{"compound": "VWSi2C4", "space_group": "P3m1", "system": "1 + 1 superlattice", "method": "PET-MAD-S 1.6 (machine-learned potential)", "cell volume per atom [Å3/atom]": 11.2}
{"compound": "Sn₂Pb₂SSe₃", "space_group": "Pm", "system": "periodic 4/4 multilayer", "method": "rev-vdW-DF2", "formation energy from the elements [eV/atom]": -0.54}